First-principles data

The (0001) surface of Pt2B (space group P63/mmc) was studied in PET-MAD, on a structure that it relaxed and DFT didn't, where its carbon adatom adsorption energy E<sub>ad</sub> predicted by an ML potential on its own relaxed structure equals 3.74 eV, its CH<sub>3</sub> adsorption energy from relaxation with a machine-learned potential equals 0.10 eV and its carbon adsorption energy minus CH<sub>3</sub> adsorption energy, relaxed and evaluated with a machine-learning interatomic potential equals 3.64 eV.
ZnIrZr(210) surface (space group Pnma, No. 62) was studied in PET-MAD, on a structure that it relaxed and DFT didn't, where its carbon adatom adsorption energy E<sub>ad</sub> predicted by an ML potential on its own relaxed structure equals 2.22 eV.